Computed values

* Co$_{2}$Fe (space group C2/m), -1.5% biaxial strain in the (001) plane: PBEsol calculated electronic band gap 0.00 eV
* orthorhombic ZnSiN$_{2}$, -1% biaxial strain in the (010) plane: PBE calculated electronic band gap 3.27 eV